Calculated properties

We ran DFT (PBEsol) on the Mg4La2AuAg(110) surface in Amm2 (film 6.0 angstroms in thickness) and found that its work function is 3.6 eV.

When the Pd6AlSn2(10-10) surface in P-62m (film 6.1 angstroms in thickness) is calculated with DFT (r2SCAN) (remark: doubtful), the work function is 4.7 eV.

When the AuAsTe(010) surface in Cm (film 10.0 angstroms in thickness) is calculated with DFT-LDA, the work function is 5.0 eV.

We ran DFT (r2SCAN) on the CrAl(110) surface in Imma (film 3.7 angstroms in thickness) and found that its work function is 4.2 eV.